Crystal, Case, Functional, Remark, Result
aqueous-phase process SiF₃(NHCH₃) + H₃PO₄ → CH₃(NH₂) + SiF₃(OP(O)(OH)₂), "in pure water, 1 M undissociated molecules, continuum solvation only", ωB97M-V/SMD//B3LYP-D4, checked against only a few measurements, reaction free energy at 25 °C -14.0 kJ/mol; Eel(products) − Eel(reactants) -19.9 kJ/mol
reaction in water with reactants H₃PO₄ and Ti(OH)(OSiH₃)₃ and products Ti(OH)(OSiH₃)₂(OP(O)(OH)₂) and SiH₃(OH), "in pure water, 1 M undissociated molecules, continuum solvation only", ωB97M-V/C-PCM//B3LYP-D4, checked against only a few measurements, reaction free energy at 25 °C 15.3 kJ/mol
aqueous reaction HOCl + H16OSi10 (SMILES O[SiH]1[SiH]2[SiH2][SiH]3[SiH2][SiH]([SiH2]2)[SiH2][SiH]1[SiH2]3) → HCl + H16O2Si10 (SMILES O[Si]1(O)[SiH]2[SiH2][SiH]3[SiH2][SiH]([SiH2]2)[SiH2][SiH]1[SiH2]3), "in pure water, 1 M undissociated molecules, continuum solvation only", r2SCAN-D4/SMD//B3LYP-D4, checked against only a few measurements, reaction free energy at 25 °C -346.5 kJ/mol
reaction NH₂OH + SiH₂(OH)(SbH₂) → SiH₂(OH)(ONH₂) + SbH₃ in aqueous solution, "in pure water, 1 M undissociated molecules, continuum solvation only", LC-ωPBE-D3(BJ)/SMD//B3LYP-D4, checked against only a few measurements, reaction free energy at 25 °C -64.4 kJ/mol
reaction HF + Si(OH)₃(OSc(OH)₂(H₂O)) → Si(OH)₄ + ScF(OH)₂(H₂O) in aqueous solution, "in pure water, 1 M undissociated molecules, continuum solvation only", r2SCAN-D4/SMD//B3LYP-D4, checked against only a few measurements; the continuum hydrates HF too weakly, reaction free energy at 25 °C -49.4 kJ/mol
the aqueous reaction Si(OH)3(OCH3) + H3PO4 → CH3OH + Si(OH)3(OP(O)(OH)2), "undissociated molecules at 1 mol/L in pure water, no explicit solvent", ωB97M-V/C-PCM//B3LYP-D4, checked against only a few measurements, reaction free energy at 25 °C -3.7 kJ/mol
the aqueous reaction H2O + Al(OH)2(NHAlF(OH)(H2O))(H2O) → Al(OH)2(NH2)(H2O) + AlF(OH)2(H2O), "undissociated molecules at 1 mol/L in pure water, no explicit solvent", ωB97M-V/SMD//B3LYP-D4, checked against only a few measurements, reaction free energy at 25 °C -32.5 kJ/mol; Eel(products) − Eel(reactants) -9.2 kJ/mol
reaction in water with reactants CH₃COOH and SiF(OSiH₃)₃ and products SiF(OSiH₃)₂(OC(O)(CH₃)) and SiH₃(OH), "in pure water, 1 M undissociated molecules, continuum solvation only", ωB97M-V/SMD//B3LYP-D4, checked against only a few measurements, reaction free energy at 25 °C 29.3 kJ/mol; Eel(products) − Eel(reactants) 24.4 kJ/mol
reaction SiH₃(CH₃) + HF → SiH₂F(CH₃) + H₂ in aqueous solution, "in pure water, 1 M undissociated molecules, continuum solvation only", ωB97M-V/SMD//B3LYP-D4, checked against only a few measurements; the continuum hydrates HF too weakly, reaction free energy at 25 °C -102.1 kJ/mol; Eel(products) − Eel(reactants) -98.1 kJ/mol
reaction H₂O + Ga(OH)₂(NHGaCl₂(H₂O))(H₂O) → Ga(OH)₂(NH₂)(H₂O) + GaCl₂(OH)(H₂O) in water, "in pure water, 1 M undissociated molecules, continuum solvation only", DLPNO-CCSD(T)/CBS//B3LYP-D4 plus ωB97M-V/SMD solvation, checked against only a few measurements, reaction free energy at 25 °C -3.7 kJ/mol
the aqueous reaction CH3C(O)OOH + SiH2F(SiH3) → CH3COOH + SiHF(OH)(SiH3), "undissociated molecules at 1 mol/L in pure water, no explicit solvent", ωB97M-V/C-PCM//B3LYP-D4, checked against only a few measurements, reaction free energy at 25 °C -437.4 kJ/mol
the aqueous reaction HF + [SiF3(SiH2BH3)]⁻ → SiF4 + [SiH3(BH3)]⁻, "undissociated molecules at 1 mol/L in pure water, no explicit solvent", LC-ωPBE-D3(BJ)/SMD//B3LYP-D4, checked against only a few measurements; the continuum hydrates HF too weakly; continuum solvation is poor at so high a charge, reaction free energy at 25 °C -93.1 kJ/mol
reaction H₃PO₄ + Zr(OH)₃(OZrF₂(OH)) → ZrF₂(OH)(OP(O)(OH)₂) + Zr(OH)₄ in water, "in pure water, 1 M undissociated molecules, continuum solvation only", r2SCAN-D4/SMD//B3LYP-D4, checked against only a few measurements, reaction free energy at 25 °C -6.8 kJ/mol
reaction S(O)₂(OH)(OOH) + SiH₄ → H₂SO₄ + SiH₃(OH) in aqueous solution, "in pure water, 1 M undissociated molecules, continuum solvation only", PBE0-D3(BJ)/SMD//B3LYP-D4, checked against only a few measurements, reaction free energy at 25 °C -428.2 kJ/mol
reaction H₂O₂ + In(OH)₂(NHInF₂(H₂O))(H₂O) → InF₂(OOH)(H₂O) + In(OH)₂(NH₂)(H₂O) in water, "in pure water, 1 M undissociated molecules, continuum solvation only", LC-ωPBE-D3(BJ)/SMD//B3LYP-D4, checked against only a few measurements, reaction free energy at 25 °C 28.4 kJ/mol